Simulation summary

## Zr₂Cu₂Ga in P4/mbm
DFT (r2SCAN) results
real permittivity ε′ at 633 nm: 0.13
imaginary part of the relative permittivity at 633 nm: 23

## MgRh₂PdC in P4/mmm
DFT (r2SCAN) results
real permittivity ε′ at 633 nm: -4.4
imaginary part of the relative permittivity at 633 nm: 23

## Y₂ZrPt₉ in P4/mmm
DFT (r2SCAN) results
real permittivity ε′ at 633 nm: 23
imaginary part of the relative permittivity at 633 nm: 31

## Ni3Bi2Se2 in R-3m
DFT (r2SCAN) results
real permittivity ε′ at 633 nm: 0.76
imaginary part of the relative permittivity at 633 nm: 26

## TiNb₃In in C2/m
DFT (r2SCAN) results
real permittivity ε′ at 633 nm: -1.1
imaginary part of the relative permittivity at 633 nm: 27

## Ca₅Mg₄Ag in P4/mmm
DFT (r2SCAN) results
real permittivity ε′ at 633 nm: -6.1
imaginary part of the relative permittivity at 633 nm: 8.3

## Ca₂LaAg₉ in R3̄m
DFT (r2SCAN) results
real permittivity ε′ at 633 nm: -13
imaginary part of the relative permittivity at 633 nm: 8.2

## Pt₃Si in P4/mbm
DFT (r2SCAN) results
real permittivity ε′ at 633 nm: 2.5
imaginary part of the relative permittivity at 633 nm: 28

## Zr3Ni2In3 in P-62m
DFT (r2SCAN) results
real permittivity ε′ at 633 nm: 3.0
imaginary part of the relative permittivity at 633 nm: 22

## Nb₄Mn₃Ru in Pmmm
DFT (r2SCAN) results
real permittivity ε′ at 633 nm: 20
imaginary part of the relative permittivity at 633 nm: 43

## MgRuGa in Pmmm
DFT (r2SCAN) results
real permittivity ε′ at 633 nm: -4.0
imaginary part of the relative permittivity at 633 nm: 9.0

## Y₃RhAu₂In₃ in P6̄2m
DFT (r2SCAN) results
real permittivity ε′ at 633 nm: 4.5
imaginary part of the relative permittivity at 633 nm: 22

## CaCu₂Zn₃ in P6/mmm
DFT (r2SCAN) results
real permittivity ε′ at 633 nm: -15
imaginary part of the relative permittivity at 633 nm: 7.8

## Sc₃Ir₇Si₄ in C2/m
DFT (r2SCAN) results
real permittivity ε′ at 633 nm: 3.5
imaginary part of the relative permittivity at 633 nm: 21

## LaScHfIr₂ in I4̄m2
DFT (r2SCAN) results
real permittivity ε′ at 633 nm: 2.0
imaginary part of the relative permittivity at 633 nm: 15

## inverse perovskite Dy₃InN
DFT (r2SCAN) results
real permittivity ε′ at 633 nm: 7.0
imaginary part of the relative permittivity at 633 nm: 31

## Mg3Ru2IrSn3 in P-62m
DFT (r2SCAN) results
real permittivity ε′ at 633 nm: -0.56
imaginary part of the relative permittivity at 633 nm: 15

## WAl14 in P42/mnm
DFT (r2SCAN) results
real permittivity ε′ at 633 nm: -23
imaginary part of the relative permittivity at 633 nm: 45

## Mg₉InBi₂ in P4/mmm
DFT (r2SCAN) results
real permittivity ε′ at 633 nm: -16
imaginary part of the relative permittivity at 633 nm: 28

## Au₈Sn₃ in C2/m
DFT (r2SCAN) results
real permittivity ε′ at 633 nm: -15
imaginary part of the relative permittivity at 633 nm: 20

## Pd₂AuZn₄ in I4/mmm
DFT (r2SCAN) results
real permittivity ε′ at 633 nm: -16
imaginary part of the relative permittivity at 633 nm: 8.0

## Zn₅Ga₂Al₄ in C2/m
DFT (r2SCAN) results
real permittivity ε′ at 633 nm: -38
imaginary part of the relative permittivity at 633 nm: 33

## Y₂Pd₄Al₅ in Fmmm
DFT (r2SCAN) results
real permittivity ε′ at 633 nm: -4.5
imaginary part of the relative permittivity at 633 nm: 16

## ScPtZn₃ in P2₁/m
DFT (r2SCAN) results
real permittivity ε′ at 633 nm: -7.5
imaginary part of the relative permittivity at 633 nm: 24

## W₈Mo in I4/mmm
DFT (r2SCAN) results
real permittivity ε′ at 633 nm: 6.2
imaginary part of the relative permittivity at 633 nm: 26

## La₂Cu₄InAl₃ in P4̄m2
DFT (r2SCAN) results
real permittivity ε′ at 633 nm: -0.70
imaginary part of the relative permittivity at 633 nm: 13

## SrLa₂Ag₂Al₇ in R3̄m
DFT (r2SCAN) results
real permittivity ε′ at 633 nm: -4.1
imaginary part of the relative permittivity at 633 nm: 28

## Hf₆N in P3̄1m
DFT (r2SCAN) results
real permittivity ε′ at 633 nm: 6.6
imaginary part of the relative permittivity at 633 nm: 20

## Zr₂CrRh in P4/mmm
DFT (r2SCAN) results
real permittivity ε′ at 633 nm: -5.0
imaginary part of the relative permittivity at 633 nm: 24

## La₃Rh₇Zn₂ in R3̄m
DFT (r2SCAN) results
real permittivity ε′ at 633 nm: -4.7
imaginary part of the relative permittivity at 633 nm: 25

## SrZnAl in C2/m
DFT (r2SCAN) results
real permittivity ε′ at 633 nm: -1.1
imaginary part of the relative permittivity at 633 nm: 26

## FeB-type YNi
DFT (r2SCAN) results
real permittivity ε′ at 633 nm: -4.2
imaginary part of the relative permittivity at 633 nm: 22